Crystal, Case, Theory, Remark, F 1s core-level binding energy relative to E_F (calibrated against one experimental peak) [eV]
Ru(0001) (clean surface), "F atom (in F3S; bonded to S; one of 3 alike) of reacted SF6 (split into F3S (on Ru) and 3 × F (on Ru)), 0.99 nm⁻² coverage", RPBE ΔSCF on r2SCAN+rVV10 geometries, "its lab check passed, but had no case like this; other products may be lower", 685.99